Computed values

When CrSBr (space group Pmmn) is calculated with MACE-MPA-0 (machine-learned potential) (remark: doubtful: it includes the strain energy of another functional's geometry), the formation enthalpy is -0.83 eV per atom. When I substituting for S in Janus PtSSe (space group P3m1) (1 in 9) is calculated with optB88-vdW (remark: doubtful: it includes the strain energy of another functional's geometry), the substitution energy is 0.96 eV. When a beta-Co(111) slab (film thickness 6.0 Å) is calculated with WC, the total magnetic moment per atom is 1.71 μB/atom. When TiV3Co2Pd2Si4 (space group Pm) is calculated with DFT-PBEsol, the volume per atom is 12.8 A^3/atom. We ran HSE06@PBE on a sheet of ZnPS3 (space group C2/m) (2 layers) and found that its ionisation energy is 6.70 eV. We ran DFT-PBE on a h-Al₂Ti(010) slab (film thickness 12.1 Å) and found that its work function is 4.25 eV. We ran DFT-PBEsol on VHfN₂ (space group P6̄m2) and found that its volume per atom is 9.9 A^3/atom. When a 2D sheet of GeSb₂Te₄ (space group R3m) (1L nanosheet) is calculated with rVV10 (remark: doubtful), the ionisation energy is 5.33 eV. When ordered SrSe₀.₅S₀.₅ (space group P4/mmm) is calculated with DFT-r2SCAN, the computed E_gap is 2.76 eV. When Pt substituting for Rh in O3-NaRhO2 (space group R-3m) (under +0.75% of biaxial strain in the (0001) plane, 1 in 7) is calculated with BLYP (remark: doubtful: it includes the strain energy of another functional's geometry), the substitution energy is 2.07 eV. When Ti substituting for Sc in ScZnAlO4 (space group R3m) (1 in 4) is calculated with SevenNet-0 (machine-learned potential), the substitution energy is 1.83 eV. We ran DFT-PBE on a MnP-type PdGe(010) slab (film thickness 5.4 Å) and found that its γ_surf is 1.01 J/m². When an ordered Hf₀.₂Zr₀.₈N(001) slab (space group I4/m) (film thickness 6.8 Å) is calculated with vdW-DF-C09 (remark: doubtful), the density of electronic states g(E) within roughly 0.2 eV on either side of the Fermi level is 0.288 states/eV per atom. When Cd₄Mg₂Te₅S (space group Cm) is calculated with DFT-PBEsol (remark: doubtful: it relaxed to a cell whose proportions differ from the given one's by over 8%), the electron effective mass m* is 0.11 m0. When PbGe2Si9C12 (space group P3m1) is calculated with GFN1-xTB (tight binding), the Voigt–Reuss–Hill shear modulus is 123.5 GPa, the Young's modulus (Voigt–Reuss–Hill average) is 304.8 GPa, the highest Γ-point phonon frequency of the simulation cell is 756.2 cm-1, the excess enthalpy over a mechanical mixture of P4̄3m PbSi₃C₄ and P4̄3m GeSi₃C₄ is -6.567 meV atom⁻¹, the Poisson's ratio from the Hill-averaged bulk and shear moduli is 0.234 and the isotropic aggregate VP is 8.995 km s⁻¹. When a 2D sheet of ordered SbOBr₀.₅I₀.₅ (space group P4mm) (1L nanosheet) is calculated with PBE+D3(BJ) (remark: doubtful), the ionisation energy is 6.32 eV.